When β-NiB4O7 (temperature: 300 K) is calculated with r2SCAN+U, the phonon frequency below which 50% of the heat is carried is 112 1/cm and the phonon frequency below which 90% of the heat is carried is 306 1/cm.
When MoMg3N4 [Pmn21] (temperature: 600 K) is calculated with r2SCAN, the phonon frequency below which 50% of the heat is carried is 93 1/cm and the phonon frequency below which 90% of the heat is carried is 234 1/cm.
We ran r2SCAN+rVV10 on AuAl5Te8 [P-42m] (at 300 K) and found that its phonon frequency below which 50% of the heat is carried is 51 1/cm and its phonon frequency below which 90% of the heat is carried is 137 1/cm.
We ran r2SCAN+U+rVV10 on CsVCl3 [P63/mmc] (at 300 K) and found that its phonon frequency below which 50% of the heat is carried is 81 1/cm and its phonon frequency below which 90% of the heat is carried is 238 1/cm.